First-principles data

Calculations on SrPtGe3 (space group Fmm2) with HSE06 yield a calculated bandgap energy of 0.0 eV. In the lab, SrPtGe3 (BaNiSn3 type, I4mm) shows a band gap of 0 eV (a metal, no gap).
With HSE06, we obtain for Zr6PtSb2 (space group P-62m) a formation energy per atom of -0.9 eV/atom.
Calculations on Rb2KTcO4 (space group I-4) with LDA (remark: doubtful) yield a direction-averaged optical dielectric constant of 3.489 and an orientationally averaged refractive index in the long-wavelength limit of 1.868.
With PBEsol, we obtain for Ca2ScTaO6 (space group P4/mmm) a volume per atom of 13 Å³ per atom.
Calculations on Mg2CdZnSeS3 (space group Pm) with AM05 yield a hole effective mass (harmonic mean over directions) of 0.504 m0 and an excess enthalpy over a mechanical mixture of Amm2 Mg2CdZnSe4 and Amm2 Mg2CdZnS4 of 6.884 meV atom⁻¹.
With PET-OMat-S (machine-learned potential), we obtain for Be2Hg5Te7 (space group R3m) a min. optical phonon freq. at Γ (imag. as negative) of 15.58 cm⁻¹.
Calculations on Hg2Cd3S4Se (space group R3m) (biaxial ε∥ = +3%, (0001) plane) with r2SCAN yield a unit-cell parameter a of 4.335 Å, a c-axis lattice parameter of 50.02 Å, a D_calc of 5.787 g/cm3, a mean nearest-neighbor separation of 2.588 Å, a minimum first-shell coordination distance d_min of Hg of 2.585 Å and a first-shell Hg bond distance (max.) of 2.658 Å.
Calculations on Zr2InN (space group R-3m) with PBEsol yield a mean density of states in a window of roughly ±0.2 eV centred on EF of 0.441 states/eV per atom, an average vF of 3.677 10⁵ m/s, an arithmetic mean of the Voigt and Reuss shear moduli of 78.26 GPa, a polycrystalline Young's modulus (Hill) of 198.4 GPa, an elastic stiffness c11 of 263.5 GPa and an elastic stiffness c12 of 68.47 GPa.
With r2SCAN+D3(BJ)-ATM+SOC, we obtain for Sc3CuIn3Si2 (space group P-62m) a mean density of states in a window of roughly ±0.2 eV centred on EF of 0.531 states/eV per atom.
Calculations on CaGe (space group Cmcm) (biaxial ε∥ = +3%, (001) plane) with MACE-MPA-0 (machine-learned potential) (remark: without LO-TO splitting) yield a highest-frequency Γ mode without LO–TO splitting of 193 cm⁻¹.
With AM05, we obtain for Rb2CsKAg4Te4 (space group C2/m) an effective mass of electrons of 0.07 m0.
With r2SCAN, we obtain for Zr3CdC (space group Pm-3m) a mean density of states in a window of roughly ±0.2 eV centred on EF of 0.504 states/eV per atom, a ħω_p (directional average) of 3.724 eV and a product of resistivity and electron mean free path, averaged over directions of 16.24 10⁻¹⁶ Ω m².